Computed values

Task: estimate the DFT (PBEsol) result for a substitutional vanadium impurity at the Al site in Ti5Al2C3 MAX phase (1 in 8).
Answer: substitutional energy 2.1 eV

Q: What does MACE-MPA-0 (machine-learned potential) give for a substitutional N impurity at the O site in monoclinic H2Cu3O2F4 (P21/c, No. 14) (1 in 8) (remark: not the ground state)?
A: The substitutional energy is 3.3 eV.